Computed values

rhombohedral TaZrCN (R3m) by revTPSS -> DOS within ~0.2 eV of EF 0.292 states/eV per atom, mean Fermi velocity ⟨vF⟩ 7.714 10⁵ m/s
trigonal Sn3SeTe2 (P-3m1) by r²SCAN -> V/N 30.5 Å³ per atom
tetragonal ordered Ta0.5Nb0.5C (P4/mmm), -0.75% [110] uniaxial strain by GGA-PBEsol -> V/N 10.9 Å³ per atom
SiS2 (P42/nmc) by PBE+D3(BJ) -> G_Hill 21.28 GPa, Young's modulus (Voigt–Reuss–Hill average) 53.36 GPa, total energy with respect to the I-42d structure 39.92 meV/atom
Ru3Co6Ni5 (P3m1) by SevenNet-0 (machine-learned potential) -> K0 220 GPa
In2TeN (R-3m) by LAK -> DOS within ~0.2 eV of EF 0.300 states/eV per atom, mean Fermi velocity ⟨vF⟩ 8.449 10⁵ m/s
tetragonal ordered InSb0.6As0.4 (I-4m2) by GGA-PBEsol -> V/N 32.5 Å³ per atom
wurtzite-derived orthorhombic ZnSnN2 (Pna21) by LDA (remark: doubtful: the gap is so narrow that the bands may be crossed or inverted) -> theoretical band gap 0.10 eV
Cu2GaAlO4 (P-3m1) by MACE-MPA-0 (machine-learned potential) -> V/N 10.9 Å³ per atom
trigonal W3RuN4 (P3m1) by PET-OMat-S (machine-learned potential) (remark: without LO-TO splitting) -> maximum zone-center phonon frequency (no LO-TO splitting) 706 cm-1
tetragonal CoNi4Si10 (I4/m), +2% isotropic strain within the (001) plane by GGA-PBEsol -> DOS within ~0.4 eV of EF 0.242 states/eV per atom, mean in-plane stress σ∥ (positive = tensile) 3.047 GPa
monoclinic Cd5PbS6 (Cm), at the lattice parameters of Cd5HgS6 by GLLB-SC (remark: doubtful) -> mh* (harmonic average over directions) 1.567 mₑ
monoclinic PdNi3Ge2Si2 (Pm) by PET-OMat-S (machine-learned potential) -> lowest zone-center optical phonon frequency (negative if imaginary) 112.4 cm-1
Ti3MoIrCu5 (Amm2), at 8 GPa by GGA-PBEsol -> V/N 13.0 Å³ per atom
monoclinic InAlO3 (Cm), at the lattice parameters of GaAlO3 by GGA-PBE -> theoretical band gap 2.09 eV
cubic ordered Mg0.75Zn0.25S (Pm-3m), -2.25% isotropic strain within the (001) plane by r²SCAN0 (remark: doubtful: the step to a band edge, which was taken from another method's bands, may not hold here) -> theoretical band gap 2.16 eV
ZnZr2 (I4/mmm) by GGA-PBEsol -> DOS within ~0.2 eV of EF 1.062 states/eV per atom, mean Fermi velocity ⟨vF⟩ 2.895 10⁵ m/s
monoclinic HfSnCl8 (P2) by PBE+D3(BJ) (remark: doubtful) -> mh* (harmonic average over directions) 2.481 mₑ
monoclinic ordered Ge0.25Si0.75 (Cm), -2% [001] uniaxial strain by GFN1-xTB (tight binding) -> V/N 24.0 Å³ per atom
trigonal HfPtSe4 (P-3m1) by LDA -> theoretical band gap 0.00 eV
TbN (Fm-3m) by GGA-PBE -> mean Fermi velocity ⟨vF⟩ 0.865 10⁵ m/s, largest on-site spin moment 5.878 Bohr magnetons; vs observed: ordered moment 7 μB (rock salt, for Tb)
half-Heusler HfNiSn (F-43m) by GGA-PBEsol -> lowest zone-center optical phonon frequency (negative if imaginary) 173.1 cm-1
NbSeTe (P-6m2), +1.5% shear strain between [11-20] and [0001] by LDA -> DOS within ~0.2 eV of EF 1.065 states/eV per atom
HfWO5 (Amm2) by r²SCAN (remark: doubtful: the gap is so narrow that the bands may be crossed or inverted) -> theoretical direct gap Eg,dir 0.244 eV